First-principles data

## HgGa₄Sb₄Te (R3m), +1% uniaxial deformation along [112̄0]
PET-OMat-S (machine-learned potential) results
strain energy Es: 0.520 meV per atom
uniaxial stress (+ tensile, − compressive): 0.556 GPa

## InGa6P7 (I-4m2)
PET-MAD-S 1.6 (machine-learned potential) results
average volume per atom: 21.0 Å³/atom

## GaAl₄Sb₅ (Cm)
r2SCAN results
ΔEf: -0.26 eV per atom

## V₂MoS₅Te (P3m1)
r2SCAN+rVV10 results
electronic density of states near the Fermi level (within about 0.2 eV): 0.252 states/eV per atom
spin polarisation near the Fermi level: -65.92 %
max. atomic spin moment ms: 0.934 μ_B

## Cr₃MnAl₂ (P4mm)
r2SCAN results
remark: without LO-TO splitting
maximum zone-center phonon frequency (no LO-TO splitting): 427 1/cm

## WCu6Sn (P4/mmm)
PBEsol results
electronic density of states near the Fermi level (within about 0.2 eV): 0.360 states/eV per atom
Voigt–Reuss–Hill shear modulus: 39.11 GPa
Young's modulus (Voigt–Reuss–Hill average): 108.6 GPa
elastic stiffness c11: 261.5 GPa
elastic stiffness c12: 59.40 GPa
elastic stiffness c13: 163.3 GPa

## ScHOSe (P21/m)
HSE06 results
theoretical smallest valence-to-conduction band gap at the same k-point: 2.936 eV

## PtRh (R3̄m)
PET-OMAD-S (machine-learned potential) results
Voigt–Reuss–Hill shear modulus: 125.5 GPa
Young's modulus (Voigt–Reuss–Hill average): 327.4 GPa
elastic stiffness c11: 456.3 GPa
elastic stiffness c12: 203.7 GPa
elastic stiffness c13: 175.9 GPa
elastic stiffness c33: 481.2 GPa